DFT results

Within MACE-MPA-0 (machine-learned potential), Fe3IrPt3Ni [P2/m] is found to have a Voigt–Reuss–Hill shear modulus of 100.2 GPa, an isotropic Young's modulus in the Voigt–Reuss–Hill (VRH) scheme of 261.6 GPa, a Poisson's ratio (Hill) of 0.306, a longitudinal sound speed in the polycrystalline material of 4.891 km s⁻¹, a vt (polycrystal) of 2.586 km s⁻¹ and a θD from elastic constants of 357.8 K. Within SevenNet-l3i5 (machine-learned potential), Li2TaNbO6 [P4/m] is found to have a Voigt–Reuss–Hill shear modulus of 92.19 GPa, an isotropic Young's modulus in the Voigt–Reuss–Hill (VRH) scheme of 227.7 GPa, an elastic stiffness c11 of 223.3 GPa, an elastic stiffness c12 of 105.4 GPa, an elastic stiffness c13 of 47.79 GPa and an elastic stiffness c33 of 474.4 GPa.